First-principles data

r²SCAN+rVV10 run on a 3-atom Al cluster on β-Si3N4(10-10) with 4.5 NH2 and 4.5 NH per nm², lowest heaped or upright form (remark: an atom lies within the surface) finished: shortest Al-Al distance within the cluster = 2.47 Å, shortest distance to a surface N atom = 2.04 Å, net Hirshfeld spin moment on the cluster = 0.8 μB, adhesion energy against the free cluster frozen in this shape (positive if bound) = 2.42 eV